AlGa2In3P2Sb4 (C2, #5)
functional: r2SCAN+rVV10
remark: doubtful: it includes the strain energy of another functional's geometry
mixing energy relative to In2GaPSb2 and Al2GaPSb2 in the I-4m2 structure: -0.536 meV atom⁻¹

AlGaInPSb2 (C2221, #20)
functional: r2SCAN+rVV10
remark: doubtful: it includes the strain energy of another functional's geometry
mixing energy relative to In2GaPSb2 and Al2GaPSb2 in the I-4m2 structure: -4.401 meV atom⁻¹